DFT results

crystal & space group & case & theory & work function [eV] \\
\hline
tetragonal IrCu$_{17}$P$_9$ & I$\bar{4}$m2 & (100) facet & r2SCAN meta-GGA & 4.70 \\